DFT results

When amorphous tin zinc oxide (Zn/(Sn+Zn) = 0.38) is calculated with r2SCAN (remark: a learned potential made the glass), the static dielectric constant ε_0 is 15.461.